First-principles data

At the r2SCAN+rVV10 level, planar-constrained hexagonal h-Al0.83Sc0.17N with 12.5% of the cations replaced by Gd (zero pressure, one Al34Sc8Gd6N48 SQS) shows an average QTAIM atomic charge of Al of 2.50 e, an average QTAIM atomic charge of Gd of 1.84 e, an average QTAIM atomic charge of Sc of 1.88 e and an average QTAIM atomic charge of N of -2.32 e.

At the transition-state theory on HSE06-D3(BJ)//r2SCAN+rVV10 level, the reaction O-H* + MoCl5 → O-MoCl4* + HCl at a full inhibitor layer of acetic acid (bound by AcOH + OH* → C2H3O2* + H2O; 6.7 per nm²), less one molecule per cell, on amorphous HfO2 with 6.7 OH per nm² (1.19 nm² cell, gas at 10 Pa) (remark: not checked against measurements; a surface atom is drawn up, over an unknown barrier; from a constrained structure, not a true saddle; one patch of a glass that a learned potential made; other bonds change too; with estimated vibrations) shows a log10 of the reverse rate constant in s⁻¹ at 400 °C of -12.6.

According to CCSD(T)//ωB97X-D3(BJ), the gas-phase dissociative electron attachment e⁻ + nBuSH → nPr⁻ + CH2SH (parent molecule: 1-butanethiol) (remark: not checked against measurements) has a thermodynamic threshold energy at 0 K of 3.54 eV.

At the optB88-vdW//rev-vdW-DF2 level, the reaction Mo(N(CH3)2)(NH3)* → Mo(HN(CH3)2)(NH2)* on Mo/N-terminated β-Mo2N(001) (remark: this method puts whole depositions too far uphill) shows an energy of reaction with all species adsorbed separately of -0.12 eV.

According to TASK, Zr2Ni2Sn (space group No. 127) (remark: not checked against measurements; the lattice has imaginary phonons at 295 K in one or more functionals) has a (ρ₀λ)_a, constant mean free path of 39.6 ×10⁻¹⁶ Ω m², a c-axis ρ₀λ figure of merit in the constant-mean-free-path approximation of 7.90 ×10⁻¹⁶ Ω m² and an orientation-averaged ρ₀λ figure of merit in the constant-mean-free-path approximation of 16.9 ×10⁻¹⁶ Ω m².

At the r2SCAN+rVV10 level, HfO2 in the tetragonal P42/nmc phase with 6.25% cerium substitution on the cation sublattice (epitaxial constraint: polar phase (001), biaxial strain +2%, orientation of lowest energy for this phase, 1 SQS, Hf30Ce2O64) (remark: not checked against measurements; the tetragonal cell is distorted, and is tetragonal only on average) shows a mean electronic dielectric constant of 4.66.

According to RPBE//rev-vdW-DF2, MoOBr3/Mo3Si(110) (Si-terminated) (remark: the same calculation in rev-vdW-DF2 missed its lab check on binding energies; some starts fell apart, so it may be short-lived) has a harmonic Gibbs free energy of adsorption at 10 Pa and 200 °C of 0.09 eV, a harmonic Gibbs free energy of adsorption at 10 Pa and 300 °C of 0.41 eV and a harmonic Gibbs free energy of adsorption at 10 Pa and 400 °C of 0.72 eV.

According to harmonic transition-state theory on rev-vdW-DF2, the surface reaction H2O(ads) + I(ads) → HI(ads) + OH(ads) on Ni(111) (remark: this method missed its lab check on barriers) has a log10 of the forward rate constant in s⁻¹ at 200 °C, per site at unit coverages of -6.1, a log10 of the forward rate constant in s⁻¹ at 300 °C, per site at unit coverages of -3.0, a log10 of the forward rate constant in s⁻¹ at 400 °C, per site at unit coverages of -0.8 and a log₁₀(k_−1/s⁻¹), reverse step, per site with θ = 1 for each reacting adsorbate, T = 300 °C of 10.2.

According to HSE06 + Boltzmann transport with a constant mean free path, YAgSi (space group No. 189) (after r2SCAN structural relaxation) (remark: the same calculation in r2SCAN missed its lab check; so anisotropic that a polycrystal's value can lie far from the mean) has an ordinary RH at 295 K (H ∥ a, low-field limit, negative if electron-like) of -65.0 ×10⁻¹⁰ m³/C, an ordinary Hall coefficient R0 in the low-field limit (T = 295 K, H ∥ c, negative for electrons) of 112 ×10⁻¹⁰ m³/C and a low-field ordinary Hall constant at 295 K, averaged over field directions (positive if hole-like) of -6.09 ×10⁻¹⁰ m³/C.

According to ωB97M-V//ωB97X-D3(BJ), electron attachment to an isolated P(CF3)2 molecule with dissociation into neutral P(CF3) and the CF3⁻ anion (remark: not checked against measurements) has a thermodynamic threshold energy at 0 K of 1.04 eV.

According to optB88-vdW//rev-vdW-DF2, the reaction HI* + O* → OH* + I* on Mo(111) (remark: the same calculation in rev-vdW-DF2 missed its lab check) has a ΔE‡ from the separately adsorbed reactants of 0.23 eV.

At the ωB97M-V//ωB97X-D3(BJ) level, gaseous SbO2(OH) (name: hydroxodioxoantimony) shows an O 2p character of the excess-electron orbital in the relaxed anion of 68 %, a Sb 5s character of the excess-electron orbital in the relaxed anion of 14 %, a Sb 5p character of the excess-electron orbital in the relaxed anion of 12 %, a weight of the relaxed anion's excess-electron orbital outside the span of the occupied free-atom shells of 6 % and a r_rms (added-electron orbital, anion at its optimized geometry) of 1.8 Å.

At the optB88-vdW//rev-vdW-DF2 level, cyclo[CH(SiI3)CHCHCHCH] adsorbed on Si-terminated C49-TiSi2(021) (axes a < c < b) (remark: the same calculation in rev-vdW-DF2 missed its lab check on binding energies) shows a harmonic Gibbs free energy of adsorption at 10 Pa and 200 °C of 0.16 eV, a harmonic Gibbs free energy of adsorption at 10 Pa and 300 °C of 0.49 eV and a harmonic Gibbs free energy of adsorption at 10 Pa and 400 °C of 0.81 eV.

According to r2SCAN+rVV10, a surface O atom (bonded to 2 Ti, and to Hf of the adsorbate; level with the adsorbate-free surface's top heavy atom; one of 2 alike) beside the adsorbed product of the step HfCl4 → HfCl3* + Cl* on bare anatase TiO2(101) (coverage 0.86 per nm²) (remark: the product may have lower forms) has a minimum O–Ti bond length of 1.90 Å, a max. O-Ti bond distance of 1.97 Å and a surface–adsorbate O–Hf bond length of 2.07 Å.

According to RPBE//r2SCAN+rVV10, the etch step (*Ge)2(*GeF)GeF → the surface without it + GeF2(g) (GeF2 leaving, with its neighbour's F; once the site has reacted with 1 F2) on bare Ge(100)-p(2×2) buckled-dimer surface (cell area 1.28 nm²) (remark: r2SCAN+rVV10 missed its lab check on barriers; a lower path may exist; a structure isn't fully relaxed; for the first to leave a perfect terrace; it's only for a move to another site; its electronic state is in doubt; the saddle may be that of another motion) has an E_act of 1.54 eV and an ETS − E_intermediate for the reverse step of 0.05 eV.

According to transition-state theory on optB88-vdW//r2SCAN+rVV10 (no better than guessing on published processes), the initial uptake of MoO2Cl2 after the inhibitor (dimethylamino)trimethylsilane (100 Pa; a layer with a one-molecule gap in each cell wherever it stays) on clean Mo(110) vs. amorphous TiO2 with 4.1 OH/nm² (p_precursor = 10 Pa) (remark: r2SCAN+rVV10 missed its lab check on sticking probabilities; first steps on ideal surfaces, not a film's selectivity; one patch of a glass that a learned potential made; this approach missed its lab check on selectivity; uptake on Mo(110) may be too high; uptake on TiO2 may be too low) has a log10 of the ratio of the uptake rate on Mo(110) to that on TiO2 at 250 °C of 3.8, a log10 of the ratio of the uptake rate on Mo(110) to that on TiO2 at 400 °C of 4.2 and a log10 of the ratio of the uptake rate on Mo(110) to that on TiO2 at 550 °C of 4.4.

At the r2SCAN-D4//ωB97X-D3(BJ) level, dissociative electron ionisation of an isolated MnO2 molecule giving neutral MnO, O⁺ and 2 outgoing electrons (remark: not checked against measurements) shows a thermodynamic threshold energy at 0 K of 18.36 eV.

At the CCSD(T)//ωB97X-D3(BJ) level, the gas-phase dissociation MoCpMe → MoCp + CH3 (remark: not checked against measurements; some of this molecule's thresholds have a large triples correction) shows a bond dissociation energy (BDE) at 0 K of 3.15 eV.

At the r2SCAN+rVV10 level, Hf0.5Zr0.5O2 (polar orthorhombic Pca2₁) doped with Co on 9.38% of the cation sublattice and charge-balanced by vacancies on 4.69% of O sites (0 GPa, Zr15Hf14Co3O61 quasirandom supercell, single configuration, single domain, 1-axis on the long axis, 3-axis on the polarization vector as defined from cubic fluorite) (remark: not checked against measurements) shows an elastic stiffness constant C11 of 323 GPa, an elastic stiffness constant C22 of 368 GPa, an elastic stiffness constant C33 of 366 GPa, an elastic stiffness constant C23 of 127 GPa, an elastic stiffness constant C13 of 111 GPa and an elastic stiffness constant C12 of 139 GPa.

According to r2SCAN+rVV10//rev-vdW-DF2, Hhfac adsorbed on Ir(111) (Hhfac: hexafluoroacetylacetone (enol)) (remark: the same calculation in rev-vdW-DF2 missed its lab check on binding energies) has a harmonic Gibbs free energy of adsorption at 10 Pa and 200 °C of -0.84 eV, a harmonic Gibbs free energy of adsorption at 10 Pa and 300 °C of -0.52 eV and a harmonic Gibbs free energy of adsorption at 10 Pa and 400 °C of -0.21 eV.

According to ωB97M-V/SMD//B3LYP-D4, the aqueous cleavage of the Si-O bond of SiF-O at a corner of the cage Si4O6, whose other corners bear H (a cluster model of SiO2) by HF2⁻ (explicit solvation by 3 further H2O, 1 mol dm⁻³ etchant, by an associative mechanism) (remark: this method missed its lab check) has a ΔEel(separated reactants → reactant complex) of -26.2 kJ/mol, an electronic energy of the first saddle point (Si–F bond formation) measured from the separated reactants of -26.8 kJ/mol, a ΔEel (separated reactants → INT1 adduct) of -79.3 kJ/mol, an electronic energy of the second transition state relative to the separated reactants (Si-F forms and H transfer) of -68.8 kJ/mol, an E_elec rel. to isolated reactants (2nd intermediate, adduct) of -109.6 kJ/mol and an E_elec of the Si–O cleavage/H-transfer transition state TS3 relative to the sum of the isolated reactant energies of -108.9 kJ/mol.

At the r2SCAN on HSE06 geometries level, P_Si–P_Si in alpha-quartz SiO2 (space group No. 154) (charge +1, spin 1/2, about C1 symmetry, nucleus: O with 2 P at 1.50 to 1.93 Å, 1.93 Å from the atom with the most spin) (remark: this charge is never the stable one; in a test radical the isotropic part was over 25% off the all-electron value) shows a ¹⁷O A_iso of -214 MHz and an anisotropic ¹⁷O hyperfine coupling constant b (A∥ = a + 2b) of -24.8 MHz.

At the TASK level, an O vacancy with added N near the interface of amorphous Al2O3 on amorphous InGa3Zn2O8 (2.6 Å into the amorphous InGa3Zn2O8 from interface 1) (remark: one site in one model; shallow levels aren't counted; includes a wider rearrangement of the stack) shows an equilibrium trap charge state with EF at Ev of a-InGa3Zn2O8 of 2 e and a most stable charge state when EF lies at the CBM of a-InGa3Zn2O8 of -1 e.

According to transition-state theory on ωB97M(2)//PBE0-D3(BJ), the gas-phase reaction Sn(hmds)2 + NH3 → Sn(NH2)(hmds) + SiMe3(NHSiMe3) (hmds: bis(trimethylsilyl)amido) (remark: not checked against measurements; the barrier from the reactants' complex may be much higher) has a log10 of the pseudo-first-order rate constant in s⁻¹ at 100 Pa of co-reactant and 200 °C of 0.2, a log10 of the pseudo-first-order rate constant in s⁻¹ at 100 Pa of co-reactant and 300 °C of 0.5 and a log10 of the pseudo-first-order rate constant in s⁻¹ at 100 Pa of co-reactant and 400 °C of 0.7.

At the r2SCAN+rVV10 level, S-adsorbed NiAl(110) (θ = 1.1 S/nm², initially adsorbate-free surface) (cell area 0.92 nm²) (remark: this method missed its lab check on level shifts) shows a WF of 4.93 eV and a Δφ vs. the unmodified surface of 0.06 eV.

At the r2SCAN+rVV10 level, wurtzite AlN with 33.3% Gd on the cation sublattice (zero pressure, one Al32Gd16N48 SQS) shows an Al effective coordination number of 3.9, a mean Al bond length of 1.924 Å, a Gd effective coordination number of 4.0, a mean Gd bond length of 2.258 Å, a N effective coordination number of 3.3 and a mean N bond length of 1.966 Å.

At the transition-state theory on ωB97M(2)//PBE0-D3(BJ) with Lindemann falloff level, the gas-phase reaction SiCl3OCH(CH3)2 → CH3CHCH2 + SiCl3OH (remark: the same calculation in ωB97M-V missed its lab check on main-group rates) shows a log10 of the pressure-dependent rate constant in s⁻¹ at 300 °C and 100 Pa of N2 of -6.8.

At the B3LYP-D4/C-PCM level, Ta-O bond breaking by HF(aq) plus H3O⁺(aq) in Ta2O5 modeled as a TaO(OH)2-OTaO(OH)2 cluster (reactants plus 3 explicit H2O, preformed etchant complex conc. 1 M, incoming group attaches to the metal first) (remark: this method missed its lab check; the metal has fewer neighbors than in many solids, so may react far more easily than its film; the metal may hold too few waters; ωB97M-V's barriers on metals are below measured ones; forms with a further bridge, which can be much lower, were left out) shows a ΔG at 25 °C from the lower to the upper of the two points defining the ωB97M-V barrier of 68.8 kJ/mol.

At the RPBE level, P substituting for Co at the coincidence interface of Si-terminated CoSi2(111) with β-Si3N4(0001) (1 solute per 0.49 nm², 4:1 surface unit cell match, twist angle 0°, Si3N4 strain -1.2% and -1.2%) (remark: not checked against measurements; an idealized interface, with no sites tried inside the Si3N4) shows a solute segregation energy to the energetically preferred site from a substitutional site in bulk CoSi2 (negative if bound) of -0.66 eV.

At the HSE06 (relaxed in HSE06) level, the Cl dopant at the O site of amorphous In-Zn-O with cation ratio In:Zn = 5:1 (where the host O had one 1.93 Å bond to Zn and two bonds to In of 2.10 and 2.14 Å) (remark: a learned potential made the glass; not checked against measurements; one site in one model) shows a ΔE for filling V_O with ½Cl2 (q = 0 → +1, EF = E_CBM, negative if favorable) of -2.80 eV and a ΔE for filling V_O with ½Cl2 (q = +2 → +1, EF = E_CBM, negative if favorable) of -1.38 eV.

At the a collision-limit estimate on r2SCAN-D4//PBE0-D3(BJ) level, the gas-phase reaction Ti(NMe2)3(NEt2) → Ti(NMe2)3 + NEt2 (remark: not checked against measurements) shows a log₁₀ of the upper-bound high-pressure-limit rate coefficient in s⁻¹ at 200 °C of -15.4, a log₁₀ of the upper-bound high-pressure-limit rate coefficient in s⁻¹ at 300 °C of -9.2 and a log₁₀ of the upper-bound high-pressure-limit rate coefficient in s⁻¹ at 400 °C of -4.9.

According to r2SCAN meta-GGA, copper diffusion via vacancies in Mo2C (space group No. 60) (replacing molybdenum, paired with a molybdenum vacancy, with a < c < b) has a q_Bader(Cu) at the transition state of 0.26 e, a local magnetic moment on Cu in the transition state of 0.0 μ_B, a relaxation volume at the saddle point of -5.5 Å³ and a nearest copper-carbon distance at the transition state of 2.04 Å.